Calculated properties

[RPBE] a single Ni adatom at a B step (with a triangular microfacet) of Ru(0001) (remark: the same calculation in r2SCAN+rVV10 missed its lab check on metal adatoms): step-foot adsorption energy, E_ads = E(slab+atom) − E(slab) − E(atom) = -4.041 eV